Calculations on a (100)-oriented InMg5 surface (Amm2, #38) (4.8 Å thick film) with HSE03 yield a calculated band gap of 0.00 eV.
With DFT (PBEsol), we obtain for the (11-20) surface of Ba2PdGe (R3m) (4.5 Å film) a density of states within about 0.2 eV of the Fermi level of 1.174 states/eV per atom.
With DFT (r2SCAN), we obtain for Re incorporated on the Sr sublattice in Sr2SnO4 (distrontium stannate) (P42/ncm, #138) (substitution level 1/8) (remark: doubtful: the cell isn't fully relaxed) a net spin moment of the cell of 3 μB and a largest spin moment on one atom of 1.575 μB.
With DFT (PBEsol), we obtain for Ga2CuAsTe2 (I-4m2, #119) a lowest optical phonon at the zone centre (negative if imaginary) of 50.71 cm⁻¹.
Calculations on a neutral vacancy on the Si sublattice in XA-type CoFe2Si (cell size N_atoms = 32) with hybrid DFT (HSE06) (remark: doubtful: the run may have ended in a false, metastable or unconverged electronic or spin state) yield a density of states within about 0.4 eV of the Fermi level of 0.363 states/eV per atom, a spin polarisation near the Fermi level of -17.53 %, a net spin moment of the cell of 50.12 μB and a largest spin moment on one atom of 3.099 μB.
With DFT (PBEsol), we obtain for a neutral vacancy on the O sublattice (3-fold site) in IrSc6O12 (R-3, #148) (cell size N_atoms = 38) a net spin moment of the cell of 4 μB and a largest spin moment on one atom of 0.934 μB.
Calculations on a (11-20)-oriented AgAu3 surface (P-6m2, #187) (5.7 Å thick film) with DFT (r2SCAN) yield a density of states within about 0.2 eV of the Fermi level of 0.351 states/eV per atom.
With HSE12, we obtain for GaMgAs (C2, #5) (remark: doubtful) a calculated smallest direct gap of 0.932 eV.
With HSE03, we obtain for a (100)-oriented In4TlI5 surface (Immm, #71) (4.8 Å thick film) a calculated smallest direct gap of 3.180 eV.
Calculations on a (11-20)-oriented PbGaIO6 surface (P312, #149) (5.2 Å thick film) with hybrid DFT (HSE06) yield an electron affinity of 3.56 eV.
With PET-OMAD-S (machine-learned potential), we obtain for Ti5Ca3SbO12 (P1, #1) (far configuration) an interaction energy of the pair (negative for attraction) of -0.535 eV.
Calculations on Al3CoRu2 (I4/mmm, #139) with PBEsol+DMFT yield a largest lasting moment of a d shell in the paramagnet of 0.158 μB and a largest instantaneous moment of a d shell of 1.383 μB.
With HSE12+SOC, we obtain for PdCsBr3 (C2/m, #12) a calculated smallest direct gap of 3.126 eV and a hole mass (harmonic mean over directions) of 2.195 m_e.
With DFT (r2SCAN), we obtain for a neutral Sr vacancy (12-fold site) in BaSr8As6 (R-3) (30-atom cell, from the pure elements) (remark: doubtful: it includes the strain energy of another functional's geometry) a formation energy of 2.96 eV.
With DFT (PBEsol), we obtain for Ga2AgLa (Cmcm, #63) a density of states within about 0.4 eV of the Fermi level of 0.403 states/eV per atom, a shear modulus (Hill average) of 44.04 GPa, a Young's modulus (Hill average) of 111.2 GPa, a highest zone-centre vibration of the computed cell of 211.9 cm⁻¹, a Poisson's ratio (Hill average) of 0.263 and a longitudinal speed of sound in a polycrystal of 4.192 km/s.
Calculations on As incorporated on the O sublattice in Föppl-structure dilithium peroxide (2.78% As-doped) with DFT-LDA yield a net spin moment of the cell of 1 μB and a largest spin moment on one atom of 0.288 μB.